Al1 La1 Pt1 (space group C2/m) by r²SCAN → formation energy -1.0 eV/atom
Cd3 Hg3 S1 Se5 (space group Cm) by MACE-MPA-0 (machine-learned potential) → formation energy -0.4 eV/atom
pyrite-type SiO₂ by SOGGA11 → formation energy -1.9 eV/atom [measured: SiO2 (α-quartz): formation enthalpy = -910.7 kJ/mol (298 K, assessed for consistency with phase equilibria)]
Co2 Ga1 Ta1 (space group P4/mmm) by r²SCAN → formation energy -0.2 eV/atom
AlInSi2O6 (space group P312) by rev-vdW-DF2 → formation energy -2.0 eV/atom
Cu2CdSnSeTe3 (space group Ama2) by vdW-DF-cx (remark: doubtful: it includes the strain energy of another functional's geometry) → formation energy -0.1 eV/atom
Cu2 Mg1 Y1 (space group P6₃/mmc) by SOGGA11 → formation energy -0.3 eV/atom
Co1 Fe1 (space group Pnma) by r²SCAN+rVV10 → formation energy 0.0 eV/atom
NbCo4Pt (space group F-43m) by r²SCAN (remark: doubtful) → formation energy -0.2 eV/atom
Al2 Ge3 Ni1 Pt4 (space group Amm2) by GGA-PBEsol → formation energy -0.4 eV/atom
Ga1 Ti3 (space group Cmcm) by BEEF-vdW (remark: doubtful: it includes the strain energy of another functional's geometry) → formation energy -0.3 eV/atom
CdMg3Te4 (space group Pmm2) by MACE-MPA-0 (machine-learned potential) → formation energy -0.8 eV/atom
Cl6 Cs1 Hg1 Sb1 (space group P312) by GGA-PBEsol → formation energy -1.1 eV/atom
Bi1 O9 Sc1 Sn2 Sr2 (space group Cmmm) by OFR2 (remark: doubtful: it includes the strain energy of another functional's geometry) → formation energy -2.3 eV/atom
MnFeNi4Ga2 (space group P4/mmm) by GGA-PBEsol → formation energy -0.3 eV/atom
Pt2 Te6 V1 (space group P-3m1) by TM (remark: doubtful: it includes the strain energy of another functional's geometry) → formation energy -0.4 eV/atom
Ni2PdIn2 (space group P3m1) by LDA (remark: doubtful: it includes the strain energy of another functional's geometry) → formation energy -0.2 eV/atom
As4 Hf2 Pd4 Ti1 (space group Pm) by r²SCAN → formation energy -0.8 eV/atom
B2SbAs (space group Cm), Cm order with 56% unlike pairs by r²SCAN → formation energy 0.2 eV/atom
Cu3 Ni3 Ru1 (space group I4mm) by MACE-MPA-0 (machine-learned potential) → formation energy 0.1 eV/atom
Cu1 Mo1 (space group Pmma) by SevenNet-0 (machine-learned potential) → formation energy 0.2 eV/atom
Br3 O1 Ta1 (space group Aem2) by MS1 (remark: doubtful: it includes the strain energy of another functional's geometry) → formation energy -1.5 eV/atom
Co2 Ni3 Pt5 Si5 (space group R3m) by PET-OMat-S (machine-learned potential) → formation energy -0.2 eV/atom
Cu2 In2 Mg3 (space group R-3m) by BEEF-vdW → formation energy 0.0 eV/atom
Bi3 Mn4 (space group C2/m) by HSE06 (remark: doubtful: it includes the strain energy of another functional's geometry) → formation energy 0.2 eV/atom
Al2 Co4 Fe1 W1 (space group R-3m) by GGA-PBEsol → formation energy -0.3 eV/atom
Mn1 V2 (space group I4/mmm) by TPSS (remark: doubtful: it includes the strain energy of another functional's geometry) → formation energy -0.3 eV/atom
AuAg2Te2 (space group C2/m) by HSE06 (remark: doubtful: it includes the strain energy of another functional's geometry) → formation energy 0.0 eV/atom
Al2BN2P (space group P3m1) by rSCAN (remark: doubtful: it includes the strain energy of another functional's geometry) → formation energy -0.9 eV/atom
Ge1 Li2 Pb1 Se4 (space group I-42m) by GGA-PBEsol → formation energy -0.7 eV/atom
Cs1 F10 P2 Rb3 (space group Pmm2) by r²SCAN+D4 → formation energy -2.7 eV/atom
Ge1 Ni9 Pt2 (space group I4/mmm), I4/mmm chemical order, 67% hetero-pairs by SevenNet-l3i5 (machine-learned potential) → formation energy -0.1 eV/atom